DFT results

According to HSE06, hexagonal MnP2O7 (P6_3/m) has a calculated energy band gap of 3.71 eV.
According to r2SCAN, CuNiZrTe3 (C2/m) has a calculated energy band gap of 0.00 eV.
According to HSE06, Ni8RuSe8 (Fm-3m) has a calculated energy band gap of 0.00 eV.
At the HSE06 level, trigonal SnNaKF6 (P312) shows a calculated energy band gap of 7.95 eV.